DFT results

Ce2Al3Ge4 (Cmce) by r²SCAN -> local magnetic moment on Ce 1.00 μ_B
fenaksite (FeNaKSi4O10) by r2SCAN+U -> local magnetic moment on Fe 3.40 μ_B
K3GdB6H24 (P21/c) by r²SCAN -> local magnetic moment on Gd 6.87 μ_B
Ru2FeNb (Fm-3m) by r²SCAN -> local magnetic moment on Nb -0.04 μ_B, local magnetic moment on Fe 3.47 μ_B, local magnetic moment on Ru 0.72 μ_B
Mn3V2Zr (P4/mmm) by r²SCAN -> local magnetic moment on Zr -0.68 μ_B, local magnetic moment on V -2.09 μ_B
NbNaKF6 (C2/c) by r²SCAN -> local magnetic moment on Nb 0.48 μ_B
RuFe2Cr (P4/mmm) by r²SCAN -> local magnetic moment on Cr -2.90 μ_B, local magnetic moment on Fe 2.86 μ_B, local magnetic moment on Ru 0.81 μ_B
Cr3TeI6Br (P3m1) by r2SCAN+U+rVV10 -> local magnetic moment on Cr 3.26 μ_B, local magnetic moment on Te -0.36 μ_B
AgLa2 (I4/mmm) by r²SCAN -> local magnetic moment on La 0.30 μ_B
AuNi6Y12 (Im-3) by r²SCAN -> local magnetic moment on Y 0.05 μ_B, local magnetic moment on Ni 0.07 μ_B, local magnetic moment on Au 0.09 μ_B
Ag4La2Ca3 (P-3m1) by r²SCAN -> local magnetic moment on La 0.07 μ_B
YbBaSi4N7 (P63mc) by r²SCAN -> local magnetic moment on Yb 0.91 μ_B
Co2HfThH6 (R-3m) by r²SCAN -> local magnetic moment on Hf -0.05 μ_B, local magnetic moment on Co 1.06 μ_B
PuSr2Cs3O6 (C2/m) by r2SCAN+U -> local magnetic moment on Pu 2.84 μ_B
Co5TiSc4 (P4/mmm) by r²SCAN -> local magnetic moment on Ti -0.54 μ_B
PbCu(SO4)(OH)2 (P21/m) by r2SCAN+rVV10 -> local magnetic moment on Cu 0.69 μ_B [lab value: PbCu(SO4)(OH)2 (phase not stated): ordered moment 0.5 μB (single crystal, for Cu, 1.7 K, approximate; incommensurate helical structure, neutron diffraction)]